{"compound": "hydroxylated monoclinic HfO₂(-111) surface (2.3 terminal OH/nm², 2.3 bridging OH/nm²)", "system": "Hf atom (bonded to 4 N and C, and to 2 O of the surface) of intact adsorbed Hf(NEtMe)4, coverage 0.76 per nm²", "method": "HSE06 ΔSCF on r2SCAN+rVV10 geometries", "remark": "not checked against measurements; less sure for a transition metal in a compound", "core-level Hf 4f7/2 binding-energy shift (relative to Hf bonded to 4 N in gaseous Hf(NEtMe)4) [eV]": 0.80}
{"compound": "α-cristobalite SiO2(101) with 4.9 single silanols per nm²", "system": "Hf atom (in C5H7HfO2; bonded to 2 O and 5 C, and to O of the surface) of the adsorbed product of the step O-Hf(C5H5)(NMe2)(OH)* + H2O → O-Hf(C5H5)(OH)2* + HNMe2 (earlier: HfCp(NMe2)3 binds at O-H and loses NMe2 as HNMe2, then H2O replaces the grafted group's NMe2 with OH, releasing HNMe2), coverage 0.61 per nm²", "method": "HSE06 ΔSCF on r2SCAN+rVV10 geometries", "remark": "not checked against measurements; the product may have lower forms; less sure for a transition metal in a compound", "core-level Hf 4f7/2 binding-energy shift (relative to Hf bonded to 3 N and 5 C in gaseous HfCp(NMe2)3) [eV]": 1.94}